First-principles data

Compound, System, Theory, Remark, Result
amorphous HfO₂ with 6.7 OH/nm², "reaction O-Hf(NEtMe)3* + H2O → O-Hf(NEtMe)2(OH)* + HNEtMe (co-reactant's ligand exchange; following O-H* + Hf(NEtMe)4 → O-Hf(NEtMe)3* + HNEtMe; the grafted Hf is bonded to two O and one OH of the surface), 1.19 nm² cell", r2SCAN+rVV10, one patch of a glass that a learned potential made; the reference surface relaxed to a lower form, zero-point energy correction to the adsorption energy before reaction 0.10 eV; ΔZPE of reaction (separated reactants → separated products) 0.11 eV
Si(111) with every top Si atom bearing a single Cl, "etch step (*Si)2SiCl2 + Cl2(g) → (*Si)SiCl3 + *SiCl (Cl2 breaking the Si-Si back bond; once the site has reacted with 1 Cl2), 1.15 nm² cell", r2SCAN+rVV10, an adsorbed atom starts beneath the surface; includes the strain of a crowded layer, zero-point correction to the adsorption energy before reaction 0.01 eV
six-coordinate site of α-AlF₃(011̄2), "ligand transfer F* + AlCl(CH3)2 → Cl* + AlF(CH3)2, which hands Cl to a top Al atom (originally bonded to 6 F; already with 2 Cl in place of as many F), 1.92 nm² cell", r2SCAN+rVV10, -, zero-point correction to the adsorption energy before reaction 0.03 eV